Computed values

## hexagonal GeO2, Be incorporated on the Ge sublattice
DD-RSH-CAM results
shortest Be–O separation, defect charge +4: 1.65 angstrom
beryllium displacement from the lattice site in the +4 charge state: 2.60 angstrom
shortest Be–O separation, defect charge +3: 1.48 angstrom
beryllium displacement from the lattice site in the +3 charge state: 2.53 angstrom
shortest Be–O separation, defect charge +2: 1.43 angstrom
beryllium displacement from the lattice site in the +2 charge state: 0.70 angstrom

## tetragonal BaTiO3, Be incorporated on the Ti sublattice
DFT-HSE06 results
remark: the perfect host is probably unstable at 0 K; this charge state isn't settled
shortest Be–O separation, defect charge +2: 1.61 angstrom
beryllium displacement from the lattice site in the +2 charge state: 0.97 angstrom
shortest Be–O separation, defect charge +1: 1.64 angstrom
beryllium displacement from the lattice site in the +1 charge state: 0.80 angstrom
shortest Be–O separation, defect charge -2: 1.58 angstrom
beryllium displacement from the lattice site in the -2 charge state: 0.85 angstrom